{"compound": "zinc-blende ZnSe", "space_group": "F-43m", "system": "Ga on Zn's site, charge +1", "method": "DFT-r2SCAN", "distance between Ga and its 4 nearest Se neighbours [Å]": 2.43, "harmonic gallium–selenium stretch constant for the 4 closest selenium atoms [eV/Å²]": 5.4}